DD-r2SCAN gives the Sn–Zn complex (Sn$_\text{Ga}$–Zn$_\text{Ga}$) in InGaZnO$_{4}$ [P2/m] (chemically ordered cations, lowest-energy relaxed structure in each charge state) (remark: the supercell may bias an open shell's anisotropy; not checked against measurements) a minimum principal component of the elastic dipole tensor, charge state +1, Fermi level at the valence band maximum (positive for expansion) of 12.8 eV, an intermediate principal value of the elastic dipole tensor (positive = expansive) for charge state +1, Fermi level at the VBM of 14.0 eV and a largest principal value of the elastic dipole tensor in charge state +1 with the Fermi level at the VBM (positive for lattice expansion) of 18.2 eV.

HSE06 gives a Cu-for-Si substitution (Cu$_\text{Si}$) in sinoite (Si$_{2}$N$_{2}$O) (energetically preferred configuration in each charge state) (remark: the supercell may bias an open shell's anisotropy; not checked against measurements) a minimum principal component of the elastic dipole tensor, charge state -1, Fermi level at the valence band maximum (positive for expansion) of 3.8 eV, an intermediate principal value of the elastic dipole tensor (positive = expansive) for charge state -1, Fermi level at the VBM of 6.4 eV and a largest principal value of the elastic dipole tensor in charge state -1 with the Fermi level at the VBM (positive for lattice expansion) of 13.0 eV.

r²SCAN predicts that F on O's site next to F on O's site in alpha-quartz SiO2 [P3221] (in its lowest form at each charge) (remark: not checked against measurements) has a lowest eigenvalue of the elastic dipole tensor in charge state 0 (positive for lattice expansion) of -2.9 eV, an intermediate eigenvalue of the elastic dipole tensor in charge state 0 (positive for lattice expansion) of 0.3 eV and a largest principal value of the elastic dipole tensor in charge state 0 (positive for lattice expansion) of 9.2 eV.

RPBE predicts that the F–vacancy complex (F$_\text{N}$–V$_\text{N}$) in rocksalt TiN [Fm$\bar{3}$m] (in the energetically most favorable arrangement on its migration route) (remark: a rival form or path lies close; not checked against measurements) has a minimum principal component of the elastic dipole tensor (positive = expansive) of 6.9 eV, a middle principal value of the elastic dipole tensor P$_{ij}$ (positive = expands the crystal) of 8.3 eV and a highest principal component of the elastic dipole tensor, P$_{max}$ (positive for expansion of the host) of 9.3 eV.